Calculated properties

Within RPBE, interstitial N at the coincidence interface of RuAl(110) with Si-terminated 3C-SiC(111) (one solute atom per 1.64 nm², matched at 13:20 surface cells, rotated by 16.1°, SiC strained by 0.8% and -1.3%) (remark: the same calculation in r2SCAN missed its lab check; an idealized interface, with no sites tried inside the SiC; includes a transfer of charge that parted faces wouldn't have) is found to have an effect of solute on work of separation, per solute atom, Rice-Wang (positive = cohesion-enhancing, negative = embrittling), SiC-side fracture surface carrying the solute of -0.66 eV.

An O atom (bonded to 2 Ga and 1 Zn at 1.81 to 1.98 Å) in amorphous Ga-Zn oxide (Ga:Zn = 1:2) (defect-free, quenched sample 2) was studied in r2SCAN meta-GGA (remark: such values missed their lab check; a learned potential made the glass), where its nuclear quadrupole coupling constant C_Q of ¹⁷O equals 5.39 MHz and its asymmetry parameter η of the electric field gradient tensor equals 0.49.

Within r2SCAN on r2SCAN+rVV10 geometries, a free-standing (111) slab of polar orthorhombic (Pca21) Hf0.5Zr0.5O2 with 5 cation layers (polar c axis, layer-by-layer Hf/Zr ordering, 3 adsorbed NH3 per face per 45 Å² surface unit cell) (remark: not checked against measurements; sensitive to the arrangement of H) is found to have a difference in vacuum energy level, positively poled face minus negatively poled face of -1.34 eV.

Within r2SCAN ΔSCF on HSE06 geometries, a C atom (bonded to 1 C at 1.69 Å and 3 Si at 1.91 to 1.96 Å; bonded to the added C; 6.3 Å into the 4H-SiC from the interface at the Si face (0001) of 4H-SiC) at C on Si's site (charge 0; 5.8 Å into the 4H-SiC from the interface at the Si face (0001) of 4H-SiC) in a stack of nitrided SiO2 on the polar faces of 4H-SiC (remark: atoms' shifts narrowly missed their lab check; one small model of the interface) is found to have a C 1s core-level shift (CLS) referenced to the average binding energy inside the 4H-SiC with the defect absent of 0.63 eV.

Within HSE06 ΔSCF on r2SCAN geometries, a Zn atom (with a share of the trapped electrons; neighbours O at 1.98, 2.04 and 2.08 Å; nearest metal Zn at 2.71 Å; 1.64 Å from the defect) at an O vacancy (charge 0; the missing O was bonded to 1 In and 2 Zn; nearest metals Zn at 1.6 Å, Zn at 1.7 Å, In at 1.9 Å, Zn at 3.0 Å and Zn at 3.0 Å) in a-In–Ga–Zn–O with cation ratio In:Ga:Zn = 1:3:6 (remark: not checked against measurements; a learned potential made the glass) is found to have a core-electron binding energy shift ΔCEBE of Zn 2p from the Zn mean in the defect-free film of 0.30 eV.

Within r2SCAN+rVV10, Mo ad-cluster of 6 atoms on Al(111) (most stable flat-lying geometry) is found to have a minimum Mo–Mo distance within the cluster of 2.28 Å, a shortest distance to a surface Al atom of 2.55 Å, a net spin magnetisation of the cluster by Hirshfeld partitioning of 1.9 μ_B and a metal–support adhesion energy of the whole cluster, with the free cluster held in its adsorbed shape (positive if bound) of 12.13 eV.

Within r2SCAN+rVV10, a free-standing HfO2 slab (parent phase: tetragonal P42/nmc, orientation: (110), cation layers: 6) (1 oxygen per 26 Å² of each face exchanged for 2 fluorine apiece, indices for lattice parameters 3.6, 3.6 and 5.2 Å) (remark: not checked against measurements) is found to have a bulk energy of the parent phase with respect to monoclinic P21/c bulk of 127.8 meV per cation.

the atomic F adsorbate on the Pt(111) slab (F at 2.1 at./nm², strongest binding site) was studied in rev-vdW-DF2 (remark: this method missed its lab check on pure metals), where its adsorption energy (F taken from gaseous HF minus ½ H2, negative if exothermic) equals 0.70 eV.

CH3CH(CH3)NCHCH3 on the mixed nickel/silicon-terminated NiSi (111) surface was studied in rev-vdW-DF2 (remark: this method missed its lab check), where its ΔE_ads (negative for stable adsorption) equals -2.19 eV and its formation energy w.r.t. CH4(g) + NH3(g) + H2(g) equals 2.33 eV.

Cu replacing one Ni atom in the topmost atomic layer of the Ni-terminated (100) surface of δ-Ni2Si (shortest axis b, longest axis c) was studied in rev-vdW-DF2 (remark: this method missed its lab check on pure metals; the clean slab may be magnetic), where its Cu-for-Ni substitutional energy E_subst (reference states: pure solid Cu, pure ferromagnetic solid Ni) equals 0.14 eV.

Within ωB97M-V/C-PCM//B3LYP-D4, the aqueous cleavage of the Si-O bond of Si(C3H7)(OH)2-OSiH3 (a cluster model of a low-k film or a silane's monolayer) by HF with H3O⁺ (associative mechanism, 3 additional explicit waters, preformed etchant complex at 1 mol/L) (remark: this method missed its lab check) is found to have a ΔG‡ at 25 °C (maximum rise in G from the reactants or any prior minimum) of 65.2 kJ/mol and a log10(k_Eyring/s⁻¹) per bond at 25 °C with 1 mol/L pre-associated etchant of 1.4.

The Si–Al complex (Si_Ga–Al_Ga) in β-Ga2O3 (+1 charge state, on two gallium sites, the first with 6 oxygen neighbors at 1.94–2.07 Å, the second with 4 at 1.84–1.87 Å) was studied in r2SCAN meta-GGA, where its Ga Bader charge averaged over 2 atoms of the type with the lower signed value among 2 types 3.4 Å from the defect center equals 1.92 e, its 2-atom average QTAIM charge for the higher-valued of 2 kinds of Ga site 3.4 Å from the defect centre equals 1.99 e, its O QTAIM charge (single atom, 3.5 Å from the defect centre, lower-valued of 2 site types there) equals -1.38 e, its partial charge q from Bader analysis of one O atom 3.5 Å away from the defect center, the higher in signed value of 2 types there equals -1.29 e and its average partial charge from Bader analysis of 2 gallium atoms 4.8 Å away from the defect center equals 2.00 e.

Within r2SCAN+rVV10, tBuCOOH adsorbed on TiN(111), with a full layer of NH in the places of the next N (coverage 1.08 per nm², intact) (remark: an idealized termination) is found to have a closest H···N hydrogen-bonding contact, adsorbate O-H as donor of 1.91 Å, a maximum change in O–H bond length upon adsorption of 0.028 Å and a maximum change in C–O bond length upon adsorption of -0.020 Å.

The reaction Ta(NMe2)5 → Ta(NMe2)4* + NMe2* (Ta(NMe2)5 = pentakis(dimethylamido)tantalum) at a full inhibitor layer of acetic acid (bound by AcOH → C2H3O2* + ½ H2; 6.7 per nm²) on bare Cu(111) (1.48 nm² cell) was studied in rev-vdW-DF2//r2SCAN+rVV10 (remark: not checked against measurements; a product has no bond to the surface, and might desorb; a surface atom is drawn up, over an unknown barrier; the inhibitors move aside, over an unknown barrier), where its final-state energy with products adsorbed, relative to reactants at infinite separation equals 1.72 eV.

the reaction Mo((CH3)3CN)2(N(CH3)2)* → Mo((CH3)3CN)2* + N(CH3)2* on Si-terminated tetragonal MoSi2(112) was studied in optB88-vdW//rev-vdW-DF2 (remark: the same calculation in rev-vdW-DF2 missed its lab check; the barrier may be too low, as DFT didn't follow the whole path), where its barrier height from the adsorbed reactant to the transition state equals 0.37 eV.

ordinary In–O bond in the vicinity of the interface of amorphous Al2O3 on amorphous InGaZn4O7 (2.0 Å into the amorphous InGaZn4O7 from interface 2, total charge 0, reaction: In-O + H2O → In-OH + H-O) was studied in HISS + transition-state theory with a kT/h prefactor (remark: one path at one site in one model; more than one step, with one saddle converged; not checked against measurements), where its decadic logarithm of the forward rate constant in 1/s, corrected for zero-point energy, at 125 °C equals 6.5, its decadic logarithm of the forward rate constant in 1/s, corrected for zero-point energy, at 400 °C equals 9.3, its log10 k_−1 (k_−1 in s⁻¹, reverse step, ZPE-corrected) at 125 °C equals 4.7 and its log10 k_−1 (k_−1 in s⁻¹, reverse step, ZPE-corrected) at 400 °C equals 8.3.